When Mo5Si3 in I4/mcm (0.2 at.% excess Si) is calculated with PBEsol + dilute-defect thermodynamics (remark: the same calculation in r2SCAN missed its lab check on diffusion in compounds; a lower path may exist), the effective E$_{a}$ of diffusion by the Mo vacancy mechanism at 300 °C, basal plane, sum of formation and migration energies is 5.21 eV, the effective E$_{a}$ of diffusion by the Si vacancy mechanism at 300 °C, basal plane, sum of formation and migration energies is 8.27 eV, the Q$_{eff}$ ⊥ c (300 °C, Mo antisite-vacancy pair, formation + migration) is 9.29 eV, the Q$_{eff}$ ⊥ c (300 °C, Si antisite-vacancy pair, formation + migration) is 4.85 eV and the effective E$_{a}$ of diffusion by the divacancy mechanism at 300 °C, basal plane, sum of formation and migration energies is 6.00 eV.
When Al8Mo3 in C2/m (0.2 at.% excess Al, cell with β = 101°) is calculated with r2SCAN + dilute-defect thermodynamics (remark: this method missed its lab check on diffusion in compounds; a lower path may exist; uses lower magnetic states in which it wasn't relaxed), the effective activation energy for Mo vacancy-mediated diffusion along the a axis at 300 °C (formation + migration) is 4.86 eV, the Q$_{eff}$ ∥ a (300 °C, Al antisite-vacancy pair, formation + migration) is 5.66 eV and the effective activation energy for divacancy-mediated diffusion along the a axis at 300 °C (formation + migration) is 5.94 eV.